DFT results

MeCN adsorbed on α-cristobalite SiO2(101) with 4.9 single silanols per nm², not dissociated, surface concentration 0.61E14 cm-2
functional: r2SCAN+rVV10
adsorbate net charge from Bader analysis: 0.03 e
VL shift upon adsorption: -0.26 eV

low-density amorphous structure of InGaZnO4 at 5.53 grams per cubic centimetre, defect-free
functional: r2SCAN ΔSCF
remark: such values missed their lab check; a learned potential made the glass
change in the mean binding-energy difference O 1s less In 3d (relative to crystalline In2O3, highest of 8 quenched samples): 0.26 eV
1σ of Δ⟨E_B(O 1s) − E_B(In 3d)⟩ over 8 quenched samples: 0.10 eV
change in the mean binding-energy difference O 1s less Zn 2p (relative to crystalline ZnO, mean over 8 quenched samples): -0.31 eV
change in the mean binding-energy difference O 1s less Zn 2p (relative to crystalline ZnO, lowest of 8 quenched samples): -0.45 eV
change in the mean binding-energy difference O 1s less Zn 2p (relative to crystalline ZnO, highest of 8 quenched samples): -0.12 eV
1σ of Δ⟨E_B(O 1s) − E_B(Zn 2p)⟩ over 8 quenched samples: 0.11 eV

CF4 adsorbed on Si(100)-(2×1), with one F on each dimer atom, coverage 0.85 per nm², intact
functional: HSE06-D3//r2SCAN+rVV10
remark: not checked against measurements
E_slab+ads − E_slab − E_ads,free: -0.14 eV

clean Ru(0001), butanal adsorbed, simulation cell cross-section 1.01 nm²
functional: optB88-vdW//r2SCAN+rVV10
remark: not checked against measurements
non-dissociative adsorption energy (negative if bound): -1.28 eV